Calculations on Cd₃HgSb₄S₈Cl₄ (Pm, #6) with PET-OMat-S+D3(BJ) (machine-learned potential) yield a bulk modulus of 42 GPa.
Calculations on zirconium(IV) telluride (ZrTe₂) (P3̄m1, #164) with PBE+D3(BJ) yield a volume of 28.4 Å³ per atom.
With GGA-PBE, we obtain for a neutral missing N atom (next to 6 Ti) in Ti₂VCN₂ (P3m1, #156) (supercell size: 24 atoms) a density of states within about 0.4 eV of the Fermi level of 0.477 states/eV per atom.
Calculations on an atomically thin sheet of SnBiSbTe₄ with GGA-PBE yield a lattice constant a of 4.410 Å and a height between the outermost atoms of 11.22 Å.
With GGA-PBE, we obtain for a (112̄0) slab of Nb₂CO (P6̄m2, #187) (slab thickness = 6.0 Å) a calculated band gap of 0.00 eV.
Measurements on GaN (P63mc) find a band gap of 3.4 eV (hexagonal). Calculations on wurtzite GaN (P63mc) with HSE06@PBE yield a calculated smallest direct gap of 3.199 eV.
Calculations on a (101̄0)-oriented film of zirconium(III) nitride (ZrN) (≈11 Å thick, N → P substitution at the outermost N sites) with GGA-PBEsol yield a density of states within about 0.2 eV of the Fermi level of 0.478 states/eV per atom.
With GGA-PBE, we obtain for a (1 1 0) slab of Ga₂Al₂PN₃ (Fmm2, #42) (slab thickness = 9.5 Å) a mean distance to the nearest neighbour of 1.935 Å, a distance between the film's outermost nuclei of 8.705 Å and a shortest distance between two atoms of 1.804 Å.
With GGA-PBE, we obtain for the neutral Mg self-interstitial in Mg₃MnTe₄ (P4̄m2, #115) (supercell size: 32 atoms) a net spin moment of the cell of 0.001 μB and a largest spin moment on one atom of 4.014 μB.
Calculations on an atomically thin sheet of MgSn₅O₆ (Pm, #6) (layer count 2) with PBE+D3(BJ) (remark: doubtful) yield an electron affinity of 2.91 eV.
With GGA-PBE, we obtain for a Re substitutional on W in a sheet of tungsten(IV) telluride (WTe₂) (on 1 of 12 sublattice sites) a work function of 3.53 eV.
Calculations on ordered In₀.₄Al₀.₆As (Imm2, #44) with GGA-PBEsol yield a volume of 24.8 Å³ per atom.
Calculations on lanthanum scandium oxide (LaScO₃) (P3m1, #156) with GGA-PBEsol (remark: doubtful) yield a lattice constant a of 3.680 Å and a mean distance to the nearest neighbour of 2.180 Å.
Calculations on a (1 0 0) slab of hafnium germanate (HfGeO₄) (Cmmm, #65) (slab thickness = 6.5 Å) with vdW-DF2 yield an electron affinity of 6.61 eV.
With GGA-PBEsol, we obtain for a (010) film of WMo (about 9 Å thick ({110} on the underlying cubic axes), with Ru for the outermost Mo) a calculated band gap of 0.00 eV.
Calculations on CoCu (P6̄m2, #187) with optB86b-vdW yield a net magnetic moment of 0.71 μB per atom.